Computed values

compound, functional, remark, result
In0.6875Al0.125Ga0.1875As/InP heterojunction (substrate: InP(001)), HSE06 + spin-orbit coupling, -, electron barrier from the first layer into the second 0.250 eV; hole barrier from the first layer into the second 0.426 eV; theoretical first layer's gap 0.708 eV; theoretical second layer's gap 1.384 eV
β-Ga2O3/β-Al0.25In0.5Ga1.25O3 on β-Al0.25In0.25Ga1.5O3(010), a dielectric-dependent hybrid + spin-orbit coupling, -, electron barrier from the first layer into the second -0.244 eV; theoretical first layer's gap 4.925 eV; theoretical second layer's gap 4.570 eV
KSb0.5Ta0.5O3/KNbO3 heterojunction (substrate: SrTiO3(001)), a dielectric-dependent hybrid + spin-orbit coupling, this method failed a lab check: barrier for electrons, electron barrier from the first layer into the second -1.940 eV
β-AlGa0.5In0.5O3/β-Ga0.75Al1.25O3 heterojunction (substrate: β-Al0.25Ga1.75O3(−201)), a dielectric-dependent hybrid + spin-orbit coupling, -, electron barrier from the first layer into the second 0.772 eV; theoretical first layer's gap 5.113 eV; theoretical second layer's gap 6.442 eV
KTaO3/Sr0.5Pb0.5Hf0.5Ge0.5O3 on SrTiO3(001), a dielectric-dependent hybrid + spin-orbit coupling, this method failed a lab check: barrier for electrons, electron barrier from the first layer into the second 1.332 eV
SrSnO3/BaTiO3 heterojunction (substrate: BaTiO3(001)), a dielectric-dependent hybrid + spin-orbit coupling, this method failed a lab check: barrier for electrons, electron barrier from the first layer into the second -0.338 eV
InAs0.0625Sb0.9375/In0.8125Ga0.1875Sb on InAs0.0625Sb0.9375(001), HSE06 + spin-orbit coupling, a layer has next to no gap, electron barrier from the first layer into the second 0.056 eV; hole barrier from the first layer into the second -0.050 eV; theoretical first layer's gap 0.006 eV; theoretical second layer's gap 0.012 eV
Ga0.3125Al0.6875N/Ga0.5625Al0.4375N heterojunction (substrate: GaN(0001)), HSE06 + spin-orbit coupling, -, electron barrier from the first layer into the second -0.318 eV; theoretical first layer's gap 4.447 eV; theoretical second layer's gap 4.003 eV